Calculated properties

HSE06 ΔSCF gives a C atom (bonded to 4 Si at 1.87 to 1.89 Å; 6.4 Å into the 4H-SiC from the interface at the Si face (0001) of 4H-SiC) in a stack of nitrided SiO$_2$ film on the polar 4H-SiC surfaces (remark: atoms' shifts narrowly missed their lab check; one small model of the interface) a ΔE$_B$(C 1s) referenced to the average line position inside the 4H-SiC layer of -0.03 eV.
PBEsol ΔSCF on r2SCAN+rVV10 geometries gives a C atom (in C3H9Si; bonded to 3 H and Si; one of 3 alike) of the adsorbed product of the step Si-H* + SiMe3(NMe2) → Si-SiMe3* + HNMe2 on hydrogen-terminated silicon (110) with one hydrogen atom on each outermost silicon atom (areal coverage of 0.80 per square nanometer) (remark: not checked against measurements; the product may have lower forms) a C 1s CLS (reference: C bonded to 3 H and 1 Si in gaseous TMSDMA) of -1.02 eV.
PBEsol ΔSCF on r2SCAN+rVV10 geometries gives a C atom (bonded to 3 F and C; one of 2 alike) of intact adsorbed hexafluoroacetylacetone (enol) on TiN(111), with a full layer of O in the places of the next N, and H on one O in three (coverage 1.08 per nm²) (remark: not checked against measurements; an idealized termination; a bond of the surface opens) a core-level C 1s binding-energy shift (relative to C bonded to 3 F and C in gaseous Hhfac, 1.32, 1.34, 1.35 and 1.54 Å from its heavy neighbours, after adding the adsorbate-free surface's work function) of -3.37 eV.
PBEsol ΔSCF on r2SCAN+rVV10 geometries gives a C atom (in C4H10Al; bonded to 3 H and C; one of 2 alike) of the adsorbed product of the step O-H* + AlEt3 → O-AlEt2* + C2H6 on amorphous HfO$_2$ with a surface OH density of 6.7 nm⁻² (areal coverage of 0.84 per square nanometer) (remark: not checked against measurements; one small patch, and a learned potential made the glass; the product may have lower forms) a C 1s XPS chemical shift vs. C bonded to 3 H and one C in gaseous triethylaluminium of -1.51 eV.